Calculated properties

With r2SCAN ΔSCF on r2SCAN+rVV10 geometries, we obtain for a surface N atom (bonded to 3 Ga, and to O of the adsorbate; 0.1 Å below the adsorbate-free surface's top heavy atom) beside reacted RuO4 (split into O3Ru (on Ga and N) and O (on Ga)) on GaN(10-10) (clean surface) (surface coverage 1.01 nm⁻²) (remark: its lab check passed, but had no case like this; other products may be lower) a N 1s CLS in the initial-state approximation, relative to the substrate peak of 1.74 eV.
With r2SCAN ΔSCF on r2SCAN+rVV10 geometries, we obtain for an N atom (in C8H27HfN4; bonded to H, 2 C and Hf; donating an H bond to O; one of 3 alike) of reacted Hf(NMe2)4 (turned into C8H27HfN4 (with H3 from the slab, on O)) on TiN(111), with a full layer of O in the places of the next N, and H on one O in three (coverage 0.62 per nm²) (remark: its lab check passed, but had no case like this; an idealized termination; other products may be lower) a N 1s CLS in the initial-state approximation, relative to the substrate peak of 1.89 eV.